ωB97M-V//r2SCAN+rVV10 predicts that HexSH adsorbed on dried amorphous SiO2, with strained, exposed Si and 1.4 free OH per nm² (0.69 intact molecules per nm²) (remark: the same calculation in r2SCAN+rVV10 missed its lab check; one small patch, and a learned potential made the glass; the surface is metastable, as it has a lower form) has an E_ads (negative for stable adsorption) of -1.25 eV.